First-principles data

Formula  Symmetry  Case  Theory  Remark  Conduction band minimum below the vacuum level [eV]  measured
(11-20) KGdOSe surface  R3m  thickness t = 3.8 Å  DFT-PBE  -  2.57  -
(001) monoclinic nickel tungstate surface  -  thickness t = 4.9 Å  DFT-PBEsol  not the ground state  6.33  -
(110) 3C-aluminum nitride surface  -  thickness t = 12.4 Å  DFT-PBEsol  -  3.01  AlN (phase not stated): electron affinity 1.9 eV (clean surface, approximate)
(11-20) Y3In2N5 surface  R-3m  thickness t = 6.9 Å  DFT-r2SCAN  -  2.81  -